| crystal | space group | system | expt. | theory | remark | surface energy [J/m²] |
|---|---|---|---|---|---|---|
| Hf$_{3}$NdS$_{6}$ | I4$_{1}$/amd | (001)-oriented surface | - | r2SCAN meta-GGA | - | 0.5 |
| Sn$_{2}$BaS$_{2}$ | P-3m1 | (01-12)-oriented surface | - | r2SCAN+rVV10 | - | 0.5 |
| ordered Cd$_{0.5}$Zn$_{0.5}$O | Pmn2$_{1}$ | (100)-oriented surface | - | r2SCAN meta-GGA | - | 0.9 |
| Re$_{3}$Nb$_{2}$Ta$_{2}$ | I4/mmm | (112)-oriented surface | - | GGA-PBEsol | - | 3.4 |
| Be$_{3}$Zn$_{4}$Ge$_{3}$O$_{13}$ | P-43n | (111)-oriented surface | - | r2SCAN meta-GGA | may be polar | 1.2 |
| ordered GeSe$_{0.75}$S$_{0.25}$ | P-1 | (001)-oriented surface | - | r2SCAN+rVV10 | - | 0.2 |
| Ca$_{3}$B$_{2}$O$_{6}$ | R-3c | (0001)-oriented surface | - | r2SCAN meta-GGA | - | 0.7 |
| ReOs$_{2}$Bi$_{3}$O$_{11}$ | Pnnn | (100)-oriented surface | - | r2SCAN meta-GGA | - | 1.0 |
| PdCu4Cd4In | R3m | (0001) surface | - | r2SCAN meta-GGA | - | 1.1 |
| lepidocrocite (FeO$_{2}$H) | Cmc2$_{1}$ | (010)-oriented surface | FeO2H (lepidocrocite (γ), Cmcm): mean surface energy = 0.62 J/m² (surface enthalpy, unhydrated surface) | r2SCAN+U+rVV10 | - | 0.5 |
| GaPtS | P2$_{1}$/c | (22-1)-oriented surface | - | r2SCAN meta-GGA | - | 0.7 |
| Ta$_{3}$N | Immm | (011)-oriented surface | - | r2SCAN+rVV10 | - | 3.2 |